Compound  System  Theory  Remark  Result
dimerized Si(100) (2×1) with a monolayer of Cl, one on each dimer atom  surface Si atom (bonded to 3 Si, and to C of the adsorbate; 1.8 Å below the adsorbate-free surface's top heavy atom) beside reacted 3-hexyne (turned into C6H10Cl (with Cl from the slab, on Si)), adsorbed at a surface density of 0.85 × 10¹⁴ per cm²  HSE06 ΔSCF on r2SCAN+rVV10 geometries  other products may be lower  Si 2p3/2 binding energy (referenced to the vacuum level of the adsorbate-free surface, calibrated to one measured line) 105.37 eV; Si 2p3/2 binding energy shift relative to the substrate peak 0.30 eV
NiSi(010) (clean surface, Pnma indexing, b = shortest axis)  surface Si atom (bonded to 4 Ni and Si, and to Mo of the adsorbate; level with the adsorbate-free surface's top heavy atom) beside intact adsorbed MoCl5, adsorbed at a surface density of 0.89 × 10¹⁴ per cm²  PBEsol ΔSCF on r2SCAN+rVV10 geometries  its lab check passed, but had no case like this; the thin slab distorts; the surface is metastable, as it has a lower form; partly dissociated, with a bond stretched by over 18%; at best metastable, as a reacted form is lower  silicon 2p3/2 electron binding energy below the Fermi level after calibration against a single experimental peak 99.25 eV; Si 2p3/2 binding energy shift relative to the substrate peak -0.52 eV
a-SiO2 with CH3 bonded to surface Si at 4.1 groups/nm²  surface Si atom (bonded to 3 O, and to F of the adsorbate; 1.3 Å below the adsorbate-free surface's top heavy atom) beside reacted ClF3 (split into ClF (with no bond to the surface), CH3F (with CH3 from the slab, with no bond to the surface) and F (on Si)), adsorbed at a surface density of 0.69 × 10¹⁴ per cm²  HSE06 ΔSCF on r2SCAN+rVV10 geometries  its lab check passed, but had no case like this; one small patch, and a learned potential made the glass; other products may be lower  Si 2p3/2 binding energy (referenced to the vacuum level of the adsorbate-free surface, calibrated to one measured line) 108.68 eV; Si 2p3/2 binding energy shift relative to the substrate peak 0.57 eV
amorphous Al2O3 surface at a coverage of 7.2 OH per nm²  Si atom (in C3H9Si; bonded to 3 C, and to O of the surface) of reacted SiMe3Cl (split into C3H9Si (on O) and Cl (with no bond to the surface)), adsorbed at a surface density of 0.90 × 10¹⁴ per cm²  r2SCAN ΔSCF on r2SCAN+rVV10 geometries  its lab check passed, but had no case like this; one small patch, and a learned potential made the glass; the surface is metastable, as it has a lower form; other products may be lower  Si 2p3/2 binding energy (referenced to the vacuum level of the adsorbate-free surface, calibrated to one measured line) 105.68 eV